SnGeO4 in Cmmm, no. 65, +2% biaxial strain parallel to (001) by rigid-ion Morse (force field) (remark: without LO-TO splitting) -> maximum zone-center phonon frequency (no LO-TO splitting) 872 1/cm